* Ge2PbSi in Amm2, uniaxial strain ε = -0.8% along [100]: DFT (r2SCAN) maximum distance from Si to its first-shell neighbors 2.694 Å, mean strain normal to the load axis 0.168 %
* C2Ge10SiSn3 in Cm, uniaxial strain ε = +2.4% along [010]: DFT (r2SCAN) maximum distance from Si to its first-shell neighbors 2.022 Å, mean strain normal to the load axis -0.543 %
* GeSi3Sn4 in Cm, +0.8% (001) biaxial strain: DFT (r2SCAN) maximum distance from Si to its first-shell neighbors 2.696 Å, perpendicular strain ε⊥ along the (001) normal -0.578 %
* orthorhombic zinc silicon nitride in Pna21: hybrid DFT (HSE06) maximum distance from Si to its first-shell neighbors 1.749 Å
* Ag4Cd2GeS8Si in Pm, -2% (001) biaxial strain: hybrid DFT (HSE06) maximum distance from Si to its first-shell neighbors 2.135 Å, perpendicular strain ε⊥ along the (001) normal 2.250 %
* SnSi4C3Ge2 in Imm2, -1% biaxial strain in the (100) plane: r²SCAN+rVV10 maximum distance from Si to its first-shell neighbors 1.917 Å, perpendicular strain ε⊥ along the (100) normal 0.412 %
* Ag2ZnSiO4 in Pc, +0.8% biaxial strain in the (001) plane: DFT (r2SCAN) maximum distance from Si to its first-shell neighbors 1.645 Å, perpendicular strain ε⊥ along the (001) normal -0.976 %
* silicon (Si) in C2/m, +1.2% (010) biaxial strain: hybrid DFT (HSE06) maximum distance from Si to its first-shell neighbors 2.432 Å, perpendicular strain ε⊥ along the (010) normal -0.533 %
* Pb3Si2Sn5 in Imm2: DFT (r2SCAN) maximum distance from Si to its first-shell neighbors 2.729 Å
* Ge3Mo2Si3Ti in C2, uniaxial strain ε = +2.4% along [010]: DFT (r2SCAN) maximum distance from Si to its first-shell neighbors 2.876 Å, mean strain normal to the load axis -0.391 %
* Ge2HfSi2Ti3 in Pm, uniaxial strain ε = +1.5% along [001]: DFT (r2SCAN) maximum distance from Si to its first-shell neighbors 2.803 Å, mean strain normal to the load axis -0.411 %
* Ca3OSi in Imma, uniaxial strain ε = -1% along [010]: hybrid DFT (HSE06) maximum distance from Si to its first-shell neighbors 3.602 Å, mean strain normal to the load axis 0.184 %
* C4GeSi4Sn in Cm, at p = 12 GPa: DFT (r2SCAN) maximum distance from Si to its first-shell neighbors 1.907 Å, volume change -6.190 %
* thortveitite-type indium disilicate, -3% (010) biaxial strain: hybrid DFT (HSE06) maximum distance from Si to its first-shell neighbors 1.630 Å, perpendicular strain ε⊥ along the (010) normal 3.349 %
* Ge13SiC2 in Cm, -1% uniaxial strain along [001]: DFT (r2SCAN) maximum distance from Si to its first-shell neighbors 2.414 Å, mean strain normal to the load axis 0.193 %
* Ag4S2SiSnTe4 in Cm, uniaxial strain ε = +2.4% along [010]: hybrid DFT (HSE06) maximum distance from Si to its first-shell neighbors 2.486 Å, mean strain normal to the load axis -0.846 %